First-principles data

Calculations on the Ti–In complex (Ti_Hf–In_Hf) in monoclinic HfO₂ (P2₁/c, No. 14) (charge -1, atom: O with 1 Ti at 1.83 Å, 1 Hf at 2.16 Å and 1 In at 2.17 Å, 1.8 Å from the defect) with r²SCAN yield a Bader charge of O (ground state) of -1.19 e and a change in the Bader charge of O (from the perfect crystal) of 0.10 e.
Calculations on the band of the O-H stretch of hydrogen-bonded OH bonded to three Al (the 2nd highest in wavenumber of 3 such; one mode per cell) at the reacting site after the step O-H* + SiMe3(NMe2) → O-SiMe3* + HNMe2 on hydroxylated α-Al₂O₃(11̄02) (4.1 terminal OH/nm², 4.1 bridging OH/nm²) (cell area 1.2 nm²) with PBEsol (remark: the product may have lower forms) yield a mean length of the stretching bonds of 1.048 Å.
With r2SCAN molecular dynamics, we obtain for one impact of a neutral 50 eV Ar atom on (0001) face of α-quartz SiO₂ bearing 9.7 geminal Si–OH per nm², after 2.8 HF per nm² were added (incident along the normal, on a line that passes 1.49 Å from H 2.4 Å above the top and 1.65 Å from O 1.6 Å above the top, slab at 0 K) (remark: not checked against measurements; the total energy wasn't well conserved; one trajectory, not a mean) a kinetic energy of the H2O (loose before the impact) ejected from the front of 1.55 eV and a rotational and vibrational kinetic energy of the H2O (loose before the impact) ejected from the front (as it comes clear) of 0.25 eV.
With HSE06 on r2SCAN geometries, we obtain for the recoil ejection of SiF from the surface of Cl-terminated Si(111) (initially one Cl per surface Si) with 2.6 Cl atoms per nm² replaced by F (recoil group: whole SiF, direction: outward normal, Si-Si bonds to surface: 3, depth of group's Si below highest atom: 2.06 Å, cell: 1.15 nm², temperature: 0 K) (remark: the same calculation in r2SCAN missed its lab check on differences between elements' cohesive energies) a frozen-atom removal energy (to take neutral SiF far away with every atom frozen) of 6.27 eV.